Relaxed structures from a DFT study of Ge on W's site at the 1/2⟨111⟩ edge dislocation in W (Im-3m)

They can include metastable forms and reference structures, such as a clean host or a free molecule. Learned potentials proposed many of the starting structures, and made any amorphous part.

The defect in the dipole's cell (GeW608), relaxed in PBEsol with the first 430 atoms held:
609
Lattice="39.8148 0 0 0.4843 31.2347 -2.5757 0 0 7.7272" pbc="T T T"
W 19.298 15.622 -1.289
W 0.711 15.689 -1.291
W 3.355 15.82 -1.294
W 16.659 15.759 -1.286
W 6.01 15.929 -1.294
W 14.012 15.882 -1.284
W 8.679 15.984 -1.291
W 11.351 15.967 -1.287
W 0.592 20.234 -1.29
W 3.272 20.339 -1.292
W 16.762 20.297 -1.286
W 5.967 20.417 -1.292
W 11.377 20.444 -1.288
W 14.076 20.389 -1.286
W 8.672 20.455 -1.29
W 3.152 24.807 -1.289
W 16.925 24.777 -1.291
W 5.909 24.88 -1.291
W 8.663 24.918 -1.29
W 11.415 24.911 -1.289
W 14.168 24.861 -1.289
W 40.011 29.091 -1.287
W 3.028 29.21 -1.289
W 17.08 29.177 -1.29
W 5.849 29.31 -1.29
W 14.257 29.289 -1.29
W 8.653 29.368 -1.291
W 11.45 29.361 -1.29
W 5.374 9.097 -0.057
W 7.901 9.272 -0.063
W 0.574 0.068 -0.001
W 17.627 0.074 -0.002
W 3.426 0.197 -0.001
W 14.772 0.211 -0.003
W 6.273 0.311 -0.003
W 11.928 0.324 0
W 9.102 0.365 -0.002
W 26.237 4.12 -0.001
W 29.012 4.095 0
W 31.789 4.123 0.001
W 23.455 4.192 0
W 34.573 4.195 0
W 20.657 4.295 0.002
W 37.372 4.295 -0.003
W 0.37 4.408 -0.006
W 17.84 4.415 0.005
W 3.21 4.536 -0.01
W 14.991 4.553 0.006
W 6.105 4.687 -0.01
W 12.079 4.715 -0.001
W 9.093 4.819 0
W 23.569 8.638 -0.002
W 26.292 8.576 -0.002
W 29.019 8.553 -0.001
W 31.748 8.574 0.001
W 34.474 8.634 0.002
W 20.855 8.729 0.001
W 37.193 8.722 -0.002
W 18.154 8.838 0.008
W 39.901 8.827 -0.008
W 2.76 8.949 -0.023
W 15.489 8.968 0.026
W 10.375 9.293 0.041
W 29.024 13.022 -0.001
W 31.713 13.048 0.002
W 23.664 13.137 -0.005
W 26.338 13.055 -0.004
W 34.39 13.124 0.003
W 37.052 13.234 0.002
W 21.007 13.252 -0.003
W 18.364 13.384 -0.001
W 39.701 13.363 0
W 2.523 13.502 -0.004
W 15.731 13.528 0.002
W 5.157 13.643 -0.005
W 7.801 13.742 -0.004
W 13.098 13.666 0.002
W 10.452 13.753 0
W 18.472 17.949 0.001
W 39.592 17.923 -0.003
W 2.43 18.047 -0.005
W 5.097 18.148 -0.005
W 15.82 18.071 0.002
W 7.779 18.21 -0.003
W 10.468 18.217 0
W 13.151 18.166 0.002
W 18.644 22.481 -0.005
W 2.308 22.552 -0.002
W 5.031 22.632 -0.004
W 15.933 22.578 -0.001
W 7.758 22.681 -0.003
W 10.486 22.687 -0.001
W 13.212 22.651 0
W 18.875 26.91 -0.005
W 2.158 26.983 0
W 16.072 27.02 -0.002
W 4.952 27.076 -0.002
W 7.733 27.134 -0.003
W 10.508 27.145 -0.002
W 13.285 27.104 -0.001
W 38.972 31.217 -0.001
W 12.895 9.13 0.063
W 7.845 6.914 1.249
W 22.458 2.027 1.288
W 36.509 2.071 1.286
W 19.623 2.152 1.289
W 39.346 2.193 1.285
W 2.385 2.325 1.284
W 16.77 2.29 1.288
W 13.895 2.44 1.286
W 5.261 2.468 1.286
W 8.141 2.579 1.282
W 11.014 2.568 1.288
W 28.098 6.325 1.287
W 30.85 6.332 1.288
W 22.591 6.436 1.289
W 25.346 6.362 1.287
W 33.605 6.383 1.288
W 19.829 6.534 1.292
W 36.365 6.465 1.286
W 17.058 6.646 1.3
W 39.13 6.564 1.281
W 2.091 6.674 1.271
W 4.908 6.789 1.259
W 14.248 6.765 1.31
W 11.331 6.902 1.325
W 25.418 10.831 1.284
W 28.12 10.79 1.286
W 30.826 10.796 1.288
W 33.528 10.847 1.29
W 22.728 10.913 1.284
W 36.219 10.936 1.29
W 20.054 11.022 1.287
W 38.894 11.047 1.287
W 17.401 11.149 1.293
W 1.731 11.175 1.279
W 4.355 11.326 1.27
W 14.775 11.3 1.302
W 6.958 11.479 1.267
W 9.565 11.543 1.288
W 12.173 11.461 1.306
W 22.818 15.442 1.283
W 36.124 15.464 1.291
W 20.178 15.576 1.285
W 38.766 15.598 1.287
W 1.592 15.734 1.284
W 17.539 15.714 1.289
W 14.896 15.844 1.292
W 4.239 15.86 1.281
W 12.24 15.945 1.29
W 6.899 15.955 1.283
W 9.57 15.986 1.287
W 1.483 20.271 1.284
W 17.653 20.261 1.288
W 4.169 20.369 1.283
W 6.868 20.435 1.285
W 12.278 20.431 1.289
W 14.973 20.361 1.29
W 9.574 20.457 1.287
W 1.309 24.746 1.289
W 17.845 24.745 1.283
W 4.072 24.835 1.286
W 15.086 24.836 1.286
W 6.828 24.898 1.285
W 9.58 24.921 1.286
W 12.332 24.899 1.287
W 1.141 29.131 1.288
W 18.025 29.135 1.285
W 3.97 29.246 1.286
W 6.786 29.336 1.285
W 12.383 29.343 1.285
W 15.196 29.255 1.286
W 9.586 29.374 1.285
W 3.644 8.994 2.544
W 6.228 9.16 2.504
W 8.746 9.3 2.54
W 18.579 0.028 2.575
W 1.525 0.112 2.575
W 4.377 0.238 2.574
W 15.724 0.166 2.573
W 7.218 0.338 2.571
W 12.874 0.291 2.574
W 10.042 0.362 2.574
W 27.163 4.106 2.575
W 29.937 4.099 2.576
W 32.716 4.143 2.576
W 24.384 4.164 2.575
W 35.505 4.226 2.575
W 21.591 4.258 2.577
W 38.308 4.331 2.572
W 1.313 4.449 2.568
W 18.781 4.373 2.579
W 15.946 4.505 2.583
W 4.167 4.583 2.566
W 7.089 4.737 2.574
W 13.058 4.661 2.581
W 10.076 4.81 2.566
W 24.476 8.614 2.573
W 27.2 8.563 2.574
W 29.928 8.555 2.576
W 32.656 8.59 2.577
W 21.758 8.696 2.575
W 35.381 8.661 2.577
W 19.052 8.8 2.581
W 38.098 8.755 2.572
W 0.982 8.865 2.564
W 16.375 8.921 2.593
W 13.754 9.07 2.625
W 11.222 9.255 2.642
W 27.232 13.038 2.573
W 29.921 13.024 2.576
W 24.554 13.105 2.571
W 32.607 13.068 2.578
W 21.891 13.211 2.572
W 35.28 13.158 2.579
W 19.244 13.339 2.574
W 37.936 13.276 2.577
W 0.766 13.408 2.574
W 16.608 13.479 2.577
W 3.401 13.55 2.571
W 13.976 13.623 2.578
W 6.037 13.683 2.571
W 11.336 13.732 2.577
W 8.685 13.758 2.573
W 19.353 17.905 2.576
W 0.66 17.966 2.572
W 16.705 18.033 2.577
W 3.317 18.084 2.57
W 14.043 18.138 2.578
W 5.99 18.174 2.571
W 8.675 18.219 2.573
W 11.364 18.205 2.576
W 0.498 22.487 2.577
W 16.838 22.548 2.574
W 3.215 22.581 2.572
W 14.12 22.63 2.576
W 5.939 22.653 2.572
W 8.667 22.688 2.573
W 11.395 22.68 2.575
W 3.09 27.016 2.574
W 17.005 26.986 2.572
W 5.88 27.1 2.573
W 8.658 27.144 2.573
W 11.433 27.137 2.574
W 14.212 27.08 2.574
W 20.015 31.216 2.575
W 3.022 6.712 3.841
W 5.87 6.835 3.829
W 5.223 11.382 3.842
W 7.826 11.514 3.846
W 20.57 2.109 3.864
W 37.454 2.111 3.861
W 0.48 2.236 3.86
W 17.724 2.243 3.864
W 3.342 2.372 3.86
W 14.856 2.39 3.862
W 6.223 2.512 3.862
W 11.973 2.532 3.86
W 9.099 2.584 3.859
W 26.263 6.345 3.862
W 29.015 6.322 3.863
W 31.768 6.345 3.864
W 23.51 6.408 3.863
W 34.524 6.407 3.863
W 20.75 6.499 3.866
W 37.286 6.497 3.86
W 0.238 6.599 3.854
W 17.984 6.607 3.872
W 15.193 6.724 3.884
W 8.96 6.919 3.85
W 12.319 6.864 3.899
W 26.318 10.813 3.861
W 29.022 10.786 3.862
W 31.728 10.808 3.864
W 23.624 10.882 3.859
W 34.427 10.874 3.866
W 20.943 10.983 3.861
W 37.113 10.971 3.865
W 18.283 11.105 3.866
W 39.78 11.088 3.86
W 2.609 11.222 3.852
W 15.648 11.246 3.874
W 13.041 11.413 3.883
W 10.437 11.53 3.874
W 21.058 15.53 3.86
W 37.005 15.508 3.865
W 39.646 15.643 3.862
W 18.419 15.668 3.863
W 2.473 15.778 3.858
W 15.778 15.802 3.867
W 5.124 15.897 3.857
W 13.127 15.916 3.867
W 7.788 15.974 3.86
W 10.46 15.981 3.864
W 18.542 20.222 3.863
W 2.377 20.306 3.859
W 15.868 20.331 3.865
W 5.068 20.395 3.859
W 7.77 20.447 3.861
W 13.178 20.412 3.865
W 10.476 20.453 3.863
W 2.231 24.778 3.863
W 16.005 24.808 3.861
W 4.99 24.859 3.861
W 7.746 24.911 3.861
W 10.498 24.919 3.862
W 13.25 24.882 3.862
W 18.971 29.092 3.86
W 2.086 29.171 3.863
W 16.137 29.217 3.861
W 4.91 29.28 3.861
W 13.319 29.319 3.861
W 7.72 29.356 3.861
W 10.518 29.371 3.861
W 16.676 0.12 5.149
W 5.325 0.277 5.149
W 13.822 0.253 5.149
W 8.161 0.356 5.148
W 36.438 4.259 5.149
W 39.246 4.369 5.146
W 2.259 4.491 5.142
W 5.133 4.634 5.141
W 11.078 4.768 5.137
W 25.384 8.593 5.149
W 39.001 8.79 5.146
W 1.873 8.905 5.135
W 4.513 9.043 5.108
W 7.064 9.223 5.073
W 28.128 13.027 5.149
W 25.445 13.078 5.147
W 22.777 13.173 5.147
W 20.125 13.295 5.148
W 1.645 13.455 5.149
W 4.278 13.598 5.146
W 6.918 13.717 5.147
W 38.711 17.879 5.149
W 1.544 18.008 5.147
W 4.206 18.118 5.146
W 6.884 18.195 5.147
W 17.742 22.515 5.148
W 4.122 22.608 5.147
W 6.848 22.669 5.148
W 17.939 26.949 5.147
W 6.806 27.119 5.148
W 9.583 27.148 5.149
W 15.141 27.052 5.149
W 39.438 0.025 5.15
W 2.475 0.155 5.151
W 10.984 0.347 5.151
W 25.311 4.14 5.151
W 28.088 4.098 5.151
W 30.863 4.108 5.152
W 22.524 4.224 5.152
W 33.644 4.167 5.151
W 19.72 4.334 5.154
W 16.896 4.459 5.158
W 14.028 4.606 5.156
W 8.095 4.783 5.159
W 28.11 8.556 5.15
W 30.838 8.562 5.152
W 33.565 8.611 5.153
W 22.663 8.666 5.15
W 36.287 8.69 5.151
W 19.952 8.763 5.154
W 17.263 8.878 5.163
W 14.616 9.017 5.187
W 12.057 9.2 5.225
W 9.556 9.3 5.156
W 30.817 13.033 5.152
W 33.499 13.094 5.154
W 36.167 13.195 5.154
W 38.819 13.319 5.152
W 17.486 13.431 5.151
W 14.854 13.577 5.154
W 12.218 13.703 5.154
W 9.568 13.762 5.15
W 20.233 17.86 5.15
W 17.589 17.992 5.153
W 14.932 18.106 5.154
W 9.572 18.221 5.15
W 12.259 18.189 5.153
W 1.403 22.52 5.151
W 15.027 22.606 5.151
W 9.577 22.69 5.15
W 12.304 22.668 5.151
W 1.223 26.947 5.152
W 4.022 27.047 5.15
W 12.358 27.123 5.15
W 20.968 31.17 5.151
W 35.567 2.032 6.438
W 21.515 2.067 6.44
W 18.675 2.197 6.44
W 38.399 2.151 6.436
W 1.431 2.28 6.436
W 15.814 2.339 6.439
W 4.301 2.42 6.437
W 12.933 2.49 6.436
W 7.182 2.55 6.436
W 10.057 2.582 6.439
W 27.181 6.332 6.438
W 29.933 6.325 6.439
W 24.428 6.383 6.439
W 32.686 6.362 6.44
W 35.444 6.435 6.438
W 21.671 6.467 6.441
W 38.208 6.53 6.435
W 1.163 6.636 6.426
W 18.907 6.569 6.446
W 3.961 6.749 6.413
W 6.849 6.882 6.393
W 27.219 10.799 6.437
W 29.924 10.788 6.439
W 32.629 10.825 6.441
W 21.835 10.947 6.436
W 24.52 10.855 6.435
W 35.324 10.903 6.442
W 38.005 11.008 6.439
W 0.849 11.131 6.433
W 19.167 11.063 6.44
W 16.523 11.196 6.447
W 3.483 11.273 6.424
W 6.089 11.435 6.417
W 8.694 11.537 6.429
W 21.938 15.485 6.435
W 37.886 15.553 6.44
W 16.128 6.685 6.456
W 13.293 6.811 6.466
W 10.273 6.922 6.451
W 13.906 11.357 6.457
W 11.304 11.501 6.455
W 29.904 19.72 -1.279
W 27.305 19.766 -1.298
W 32.512 19.806 -1.27
W 24.694 19.892 -1.303
W 22.074 20.046 -1.295
W 35.121 19.962 -1.277
W 37.752 20.109 -1.286
W 19.429 20.18 -1.289
W 28.204 24.307 -1.302
W 31.778 24.341 -1.256
W 25.273 24.434 -1.314
W 34.643 24.488 -1.274
W 22.454 24.557 -1.303
W 37.437 24.606 -1.277
W 0.39 24.713 -1.286
W 19.686 24.674 -1.296
W 28.531 28.649 -1.293
W 31.407 28.675 -1.285
W 25.657 28.755 -1.286
W 34.29 28.817 -1.289
W 22.773 28.91 -1.29
W 19.918 29.049 -1.291
W 37.162 28.962 -1.287
W 26.542 22.059 -0.054
W 26.384 17.548 -0.003
W 29.03 17.493 0
W 31.678 17.529 0.003
W 34.318 17.641 0.001
W 23.744 17.667 -0.003
W 21.112 17.812 -0.001
W 36.954 17.783 0
W 29.056 22.027 0.018
W 31.571 21.988 0.049
W 23.975 22.224 -0.028
W 34.109 22.185 0.033
W 36.734 22.333 0.012
W 21.33 22.365 -0.011
W 39.415 22.451 0.002
W 27.467 26.48 0.011
W 30.509 26.451 -0.029
W 24.544 26.648 -0.008
W 33.468 26.601 0.007
W 36.337 26.749 0.005
W 21.693 26.786 -0.007
W 39.165 26.874 0.002
W 27.611 30.893 -0.001
W 30.431 30.875 0.002
W 24.77 30.993 0.001
W 33.264 30.958 -0.001
W 21.918 31.126 0.001
W 36.117 31.086 -0.003
W 25.278 1.924 1.288
W 28.079 1.87 1.289
W 30.873 1.884 1.288
W 33.683 1.96 1.288
W 25.471 15.331 1.283
W 28.137 15.266 1.285
W 30.806 15.272 1.29
W 33.471 15.345 1.292
W 28.17 19.738 1.272
W 30.773 19.745 1.307
W 25.559 19.831 1.27
W 33.385 19.846 1.306
W 22.949 19.996 1.278
W 35.996 20.012 1.296
W 20.313 20.137 1.285
W 38.635 20.151 1.289
W 26.202 24.376 1.26
Ge 29.51 24.358 1.282
W 32.77 24.385 1.315
W 23.392 24.519 1.269
W 35.575 24.528 1.304
W 20.605 24.636 1.28
W 38.362 24.643 1.293
W 29.489 28.64 1.289
W 26.608 28.719 1.287
W 32.372 28.725 1.289
W 23.73 28.861 1.287
W 35.251 28.868 1.287
W 20.867 29.003 1.286
W 38.114 29.006 1.288
W 27.371 21.976 2.532
W 24.838 22.171 2.54
W 27.265 17.52 2.573
W 29.913 17.495 2.576
W 24.624 17.624 2.573
W 32.559 17.56 2.579
W 35.199 17.685 2.578
W 21.99 17.764 2.574
W 37.833 17.831 2.575
W 29.883 22.031 2.569
W 32.4 22.072 2.63
W 34.973 22.237 2.601
W 22.218 22.321 2.561
W 19.542 22.442 2.57
W 37.624 22.376 2.583
W 28.469 26.443 2.604
W 31.51 26.485 2.566
W 25.508 26.593 2.569
W 22.638 26.742 2.569
W 34.432 26.656 2.583
W 37.283 26.792 2.58
W 19.81 26.872 2.571
W 40.103 26.912 2.577
W 28.553 30.873 2.574
W 31.373 30.896 2.577
W 25.721 30.953 2.577
W 34.215 30.999 2.575
W 22.869 31.082 2.577
W 37.068 31.129 2.573
W 26.431 19.792 3.846
W 27.193 24.332 3.835
W 24.325 24.479 3.848
W 26.212 1.9 3.864
W 29.01 1.867 3.864
W 31.808 1.904 3.863
W 23.4 1.991 3.863
W 34.622 1.994 3.864
W 26.359 15.304 3.859
W 29.027 15.262 3.863
W 31.696 15.289 3.866
W 23.702 15.401 3.859
W 34.357 15.381 3.868
W 29.04 19.718 3.858
W 31.638 19.776 3.876
W 23.823 19.946 3.852
W 34.249 19.908 3.879
W 21.195 20.093 3.859
W 36.872 20.062 3.869
W 39.521 20.193 3.862
W 30.778 24.309 3.881
W 33.697 24.444 3.889
W 21.529 24.598 3.85
W 36.512 24.566 3.876
W 18.764 24.709 3.859
W 39.282 24.679 3.868
W 27.574 28.669 3.861
W 30.449 28.651 3.87
W 24.691 28.81 3.864
W 33.324 28.761 3.862
W 36.208 28.916 3.864
W 21.82 28.957 3.862
W 39.063 29.049 3.864
W 28.146 17.502 5.15
W 22.868 17.717 5.148
W 28.227 21.959 5.112
W 25.701 22.114 5.107
W 23.103 22.275 5.132
W 20.439 22.404 5.143
W 26.487 26.533 5.148
W 23.589 26.697 5.145
W 20.75 26.83 5.145
W 35.165 31.041 5.149
W 38.021 31.173 5.15
W 30.797 17.508 5.154
W 25.503 17.585 5.15
W 33.439 17.6 5.152
W 36.075 17.736 5.153
W 30.713 21.968 5.2
W 33.243 22.13 5.194
W 35.848 22.289 5.168
W 38.516 22.414 5.157
W 29.489 26.393 5.151
W 32.49 26.541 5.156
W 35.386 26.705 5.157
W 38.226 26.834 5.155
W 26.665 30.92 5.152
W 29.491 30.865 5.152
W 32.319 30.925 5.151
W 23.821 31.036 5.153
W 27.146 1.881 6.44
W 29.941 1.871 6.44
W 32.743 1.928 6.439
W 24.338 1.956 6.439
W 27.247 15.28 6.436
W 29.917 15.264 6.439
W 32.584 15.316 6.444
W 24.586 15.364 6.434
W 35.24 15.42 6.443
